Computed values

- Ti3HfC2N2 (P4/mmm, #123), neutral Hf(Ti) (next to 4 C and 2 N), 32-atom supercell, elemental reference states: GGA-PBEsol E_form 0.0 eV
- LaCu3Ga4 intermetallic (P4/mmm, #123), neutral Cu(Ga), 32-atom supercell, elemental reference states: GGA-PBEsol E_form 0.8 eV
- ceria (ceric oxide), neutral O(i), O-rich case, periodic cell with 48 atoms: GGA-PBEsol E_form 1.6 eV
- Ti3TaWC5 (R3m), neutral Ta vacancy, 40-atom cell, from the pure elements: r²SCAN+rVV10+SOC (remark: doubtful: it includes the strain energy of another functional's geometry) E_form 6.6 eV
- beta-CdUO4, neutral O(i), 24-atom supercell, elemental reference states: MACE-MPA-0 (machine-learned potential) E_form 1.0 eV
- Mg5Ta3N8 (R-3m), neutral Mg vacancy (site 2 of 3), 32-atom cell, from the pure elements: r²SCAN E_form 3.0 eV
- Hf3TaS2Se6 (P2/m), neutral Se-on-S antisite, 36-atom cell, from the pure elements: rVV10 E_form 0.6 eV
- Mg3MnN3 (magnesium manganese nitride) (P-3, #147), neutral H(i), 42-atom supercell, elemental reference states: DFT-LDA (remark: doubtful: it includes the strain energy of another functional's geometry) E_form 0.3 eV
- ZrN (I4/mmm), neutral Zr vacancy, under +1.6% of biaxial strain in the (001) plane, 32-atom cell, Zr-rich: r²SCAN E_form 3.0 eV
- Mo2Nb2S7Se (Pm, #6), neutral V(S) (site 1 of 7), 24-atom supercell, elemental reference states: r²SCAN+D3(BJ)-ATM E_form 3.2 eV
- AgCuTl2Cl6 (I4/mmm), neutral Cl vacancy (site 2 of 2), 30-atom cell, from the pure elements: HSE (remark: doubtful: it includes the strain energy of another functional's geometry) E_form 0.8 eV
- SrMg6Al2 intermetallic (P4/mmm, #123), neutral V(Mg) (site 2 of 3), 72-atom supercell, elemental reference states: MS-B86bl (remark: doubtful: it includes the strain energy of another functional's geometry) E_form 0.8 eV